Ir cluster with 2 atoms on Mo(110) (lowest-energy 3D or upright configuration) was studied in r2SCAN+rVV10, where its minimum intra-cluster Ir-Ir bond length equals 2.30 Å, its shortest distance to a surface Mo atom equals 2.44 Å, its Bader net charge on the supported cluster (positive = electron-deficient) equals -0.95 e, its Hirshfeld-partitioned net spin moment on the supported cluster equals 1.5 μ_B and its cluster/support interaction energy with the isolated cluster kept at its adsorbed geometry (positive for attraction) equals 6.66 eV.
Within HSE06, near-interfacial V_O in an amorphous Al2O3/InGa3Zn2O8 bilayer, both layers amorphous (interface 2, depth 3.9 Å into a-InGa3Zn2O8, CN(Ga) = 2, CN(Zn) = 1) (remark: one site in one model) is found to have a total spin moment in charge state 0 of 0.00 μ_B and a minimum Ga-Zn distance across the vacancy (q = 0) of 2.51 Å.
Within HSE06-D3(BJ)//r2SCAN+rVV10, the reaction [C2F3O2]* + Hf(NMe2)4 → NMe2* + [C2F3O2]Hf(NMe2)3 (Hf(NMe2)4 = tetrakis(dimethylamido)hafnium) at a full inhibitor layer of CF3COOH (bound by CF3COOH + OH* → C2O2F3* + H2O; 3.4 per nm²), less one molecule per cell, on amorphous SiO2 film surface with an areal OH density of 4.1/nm² (A = 1.45 nm² per cell) (remark: not checked against measurements; one patch of a glass that a learned potential made; the slab has a lower form) is found to have an E(adsorbed products) − E(separated reactants) of -1.03 eV.
layered hexagonal (held flat) GaN with Ca on 8.33% of the cation sites and Ge on 8.33% of the cation sites (stress-free, one quasi-random Ga40Ca4Ge4N48 cell) was studied in r2SCAN+rVV10, where its mean qB(Ga) equals 1.69 e, its mean qB(Ca) equals 1.42 e, its mean qB(Ge) equals 2.09 e and its mean qB(N) equals -1.70 e.
Within rev-vdW-DF2, Si(CH3)2(N(C(CH3)(NCH(CH3)2))(CH(CH3)2)) adsorbed on Cu(111) is found to have a q_ads (Bader) of 0.01 e, a work function change upon adsorption at one adsorbate per 1.41 nm² of -1.20 eV and an ω_max of the adsorbate (harmonic) of 3094 1/cm.
anatase TiO2 with 6 Hf for Ti in 8 formula units (one quasi-random cell, stress-free, space group C2/m, the ideal anatase cell's axes a ≤ b) was studied in LDA (remark: the same calculation in PBEsol on the r2SCAN+rVV10 structure missed its lab check), where its clamped-ion permittivity ε∞,a equals 4.82, its high-frequency relative permittivity ε∞ in the b direction equals 4.78 and its ε∞ (E ∥ c) equals 4.53.
MoF6 adsorbed on Mo/Si-terminated tetragonal MoSi2(110) was studied in rev-vdW-DF2 (remark: this method missed its lab check on binding energies), where its free energy of adsorption with harmonic vibrational contributions at 200 °C and 10 Pa equals -0.79 eV, its free energy of adsorption with harmonic vibrational contributions at 300 °C and 10 Pa equals -0.56 eV and its free energy of adsorption with harmonic vibrational contributions at 400 °C and 10 Pa equals -0.34 eV.
An O atom (bonded to 2 In and 1 Zn; 3.20 Å from the defect) at an O vacancy holding two H (charge +2; as one H on metal and a hydroxyl; the missing O was bonded to 4 In; nearest metals In at 2.0 Å, In at 2.3 Å, In at 2.4 Å, In at 2.7 Å and In at 3.6 Å) in In-Ga-Zn oxide (amorphous, 2:1:1 metal atomic ratio) was studied in r²SCAN (remark: not checked against measurements; a learned potential made the glass; without the cell's charged background, about 0.2 eV higher per unit of positive charge; with the core hole its sign may differ), where its initial-state O 1s core-level binding energy shift relative to the O average in the defect-free film equals -0.25 eV and its O 1s binding energy shift in the initial-state approximation, relative to the same atom without the defect equals 0.02 eV.
A C atom (in C12H33HfN4; bonded to 2 H, N and C; C-N 1.48 Å, C-C 1.51 Å) of reacted Hf(NEtMe)4 (turned into C12H33HfN4 (with H from the slab, on O)) on Si(100)-2×1 surface saturated with H–Si–Si–OH dimers, all oriented the same way within a row (θ = 0.42 nm⁻²) was studied in r2SCAN ΔSCF on r2SCAN+rVV10 geometries (remark: its lab check passed, but had no case like this; other products may be lower), where its C 1s core-electron binding energy (CEBE) from the adsorbate-free substrate's vacuum level on a scale anchored to one measured line equals 290.63 eV.
The reaction O-H* + Mo(NtBu)2(NMe2)2 → O-Mo(NtBu)2(NMe2)* + HNMe2 (Mo(NtBu)2(NMe2)2 = bis(tert-butylimido)bis(dimethylamido)molybdenum) on Cu2O(100) with 5.6 bridging OH/nm² (model of native copper oxide) (A = 1.43 nm² per cell) was studied in r2SCAN+rVV10 (remark: this method missed its lab check on barriers), where its barrier height measured from the adsorbed state equals 0.34 eV and its saddle-point energy relative to the isolated reactants equals -1.01 eV.
Within ωB97M-V//ωB97X-D3(BJ), the gas-phase abstraction reaction of H atoms with NbCl5 to give NbCl4 and HCl (remark: this method missed its lab check on transition metals' reaction enthalpies) is found to have a ΔH_rxn at 298 K of -167.5 kJ mol⁻¹, a reaction Gibbs energy ΔrG at 100 °C and 1 bar of -188.8 kJ mol⁻¹, a reaction Gibbs energy ΔrG at 200 °C and 1 bar of -193.9 kJ mol⁻¹, a reaction Gibbs energy ΔrG at 300 °C and 1 bar of -198.7 kJ mol⁻¹ and a reaction Gibbs energy ΔrG at 400 °C and 1 bar of -203.1 kJ mol⁻¹.
Within r2SCAN+rVV10, S_N defect in a freestanding h-BN monolayer (remark: such values missed their lab check) is found to have a charge-state transition level (0/+1) referenced to the VBM of 2.69 eV, a vacuum-aligned ε(+1/0) of -3.35 eV, a charge-state transition level (-1/0) referenced to the VBM of 4.30 eV and a vacuum-aligned ε(0/-1) of -1.74 eV.
Within B3LYP-D4/C-PCM, the third transition state in the aqueous cleavage of the Si-H bond of Si(SiH3)(PH2)(OH)-H (a cluster model of silicon with phosphorus) by OH⁻ (3 further explicit waters, etchant at 1 mol/L, associative path; at this point: H transfer) is found to have an internuclear distance of the scissile Si–H bond to the leaving group of 3.411 Å and an abs(ν_imag) of 994 1/cm.
An O atom (bonded to 2 In, 1 Ga and 1 Zn; 3.91 Å from the defect) at interstitial H (charge +1; as a hydroxyl; nearest metals Zn at 2.3 Å, Zn at 2.4 Å, In at 2.5 Å, Ga at 2.7 Å and Ga at 3.4 Å) in low-density non-crystalline InGaZnO4 (mass density 5.53 g/cm³) was studied in r²SCAN (remark: not checked against measurements; a learned potential made the glass; without the cell's charged background, about 0.2 eV higher per unit of positive charge; with the core hole its sign may differ), where its initial-state O 1s core-level binding energy shift relative to the O average in the defect-free film equals 0.68 eV and its O 1s binding energy shift in the initial-state approximation, relative to the same atom without the defect equals 0.50 eV.
the gas-phase ligand exchange Al(CH3CH(CH3)O)(CH3)2 + Si2H6 → AlH(CH3)2 + CH3CH(CH3)OSiH2SiH3 was studied in ωB97X-D3(BJ), where its interatomic distance R(Al-H) of the newly created bond in the first product equals 1.59 Å, its Mayer bond order of the new Al-H bond in the first product equals 0.94, its Hirshfeld charge q(Al) in the first product equals 0.55 e, its new Si–O bond length in the second product equals 1.65 Å, its Mayer bond order (MBO) of the newly formed Si–O bond in the second product equals 1.14 and its Hirshfeld net atomic charge on the silicon atom at the site of reaction in the second product equals 0.29 e.
a single Rh adatom on bare β-Si3N4(0001) was studied in transition-state theory on r2SCAN+rVV10 (remark: this method missed its lab check on barriers; the surface is metastable, as it has a lower form), where its k_hop per path along the easiest direction (T = 25 °C) equals 2.6e-23 s⁻¹, its k_hop per path along the easiest direction (T = 100 °C) equals 3.3e-16 s⁻¹, its k_hop per path along the easiest direction (T = 250 °C) equals 4.2e-08 s⁻¹ and its k_hop per path along the easiest direction (T = 400 °C) equals 0.0013 s⁻¹.